Calculations on Ga3AlP4 (P3m1) (-2% uniaxial strain along [0001]) with GGA-PBEsol (remark: without LO-TO splitting) yield a highest Γ-point phonon frequency of 455 1/cm.